r2SCAN gives the (010) surface of Mo6Ag (space group Fmmm) (10.9 Å film) a surface energy of 2.57 J m-2.

PET-MAD-S 1.6 (machine-learned potential) predicts that the (11-20) surface of CaAuP (space group P63/mmc) (4.2 Å film) has a surface energy of 0.97 J m-2.

MEAM (force field) predicts that the CoMn8 (1 0 1) surface (space group I4/mmm) (9.4 Å film) has a surface energy of 1.61 J m-2.

r2SCAN gives the Rh2W (0 0 1) surface (space group I41/amd) (5.7 Å film) a surface energy of 3.53 J m-2.

PBEsol gives the In6Zr5Y (0 0 1) surface (space group Immm) (13.4 Å film) a surface energy of 1.45 J m-2.

HSE06 predicts that the ZnAg2F5 (0 0 1) surface (space group Cmcm) (10.6 Å film) (remark: doubtful: it includes the strain energy of another functional's geometry) has a surface energy of 0.08 J m-2.

PBEsol predicts that the GaTi3N (1 0 0) surface (space group P4/mbm) (14.1 Å film) has a surface energy of 2.32 J m-2.

r2SCAN predicts that the AlHf2N (11-20) surface (space group R-3m) (7.9 Å film) has a surface energy of 2.04 J m-2.

r2SCAN predicts that the FeRuZrSc (1 1 0) surface (space group F-43m) (4.5 Å film) (remark: doubtful: it includes the strain energy of another functional's geometry) has a surface energy of 1.80 J m-2.

PBEsol gives the PtHfSi2 (0 1 0) surface (space group Pmn21) (5.7 Å film) a surface energy of 1.75 J m-2.

N12 gives the BiSn3LiTe5 (11-20) surface (space group R3m) (4.4 Å film) (remark: doubtful: it includes the strain energy of another functional's geometry) a surface energy of 0.12 J m-2.

r2SCAN+D3(BJ)-ATM gives the ordered Mg0.25Cd0.25Zn0.5Se (0 1 0) surface (space group Cm) (6.2 Å film) (remark: doubtful: it includes the strain energy of another functional's geometry) a surface energy of 0.55 J m-2.

SevenNet-l3i5 (machine-learned potential) predicts that the scandium monotelluride (11-20) surface (space group P63/mmc) (10.2 Å film) has a surface energy of 0.52 J m-2.

PET-OMat-S (machine-learned potential) gives the Ga2Au2Sb (0001) surface (space group P63/mmc) (19.2 Å film) a surface energy of 0.46 J m-2.

optB88-vdW gives the (001) surface of KInSe (space group Cmcm) (13.0 Å film) (remark: doubtful: it includes the strain energy of another functional's geometry) a surface energy of 0.44 J m-2.

HSE06 predicts that the V2Ti3C5 (0 1 0) surface (space group C2/m) (4.2 Å film) (remark: doubtful: it includes the strain energy of another functional's geometry) has a surface energy of 1.83 J m-2.

HSEsol predicts that the (010) surface of Ga3NP2 (space group Imm2) (16.4 Å film) (remark: doubtful: it includes the strain energy of another functional's geometry) has a surface energy of 0.97 J m-2.

SevenNet-l3i5 (machine-learned potential) predicts that the Sc4SbTe3 (1 0 0) surface (space group I4/mmm) (11.6 Å film) has a surface energy of 0.24 J m-2.

r2SCAN predicts that the (100) surface of BaMgPt2Al (space group I-4m2) (4.3 Å film) has a surface energy of 0.88 J m-2.

MS-PBEl gives the wurtzite cadmium(II) oxide (10-10) surface (12.6 Å film) (remark: doubtful: it includes the strain energy of another functional's geometry) a surface energy of 0.72 J m-2. In the lab, CdO (Fm-3m) shows a mean surface energy of 0.5 J/m² (rough surface enthalpy from heat of dissolution of powder, heat of solution calorimetry).

PET-OMat-S (machine-learned potential) gives the Al5Ni2Rh2Ir (1 1 0) surface (space group P4/mmm) (4.2 Å film) a surface energy of 1.72 J m-2.

HSE06 predicts that the Zr4N3 (1 0 0) surface (space group I4/mmm) (11.4 Å film) (remark: doubtful: it includes the strain energy of another functional's geometry) has a surface energy of 1.58 J m-2.

r2SCAN+D3(BJ)-ATM gives the Cu3Mg3Ca (0001) surface (space group P63/m) (6.3 Å film) a surface energy of 1.14 J m-2.

PBEsol predicts that the strontium disulfide (0 1 0) surface (space group C2/c) (4.5 Å film) has a surface energy of 0.66 J m-2.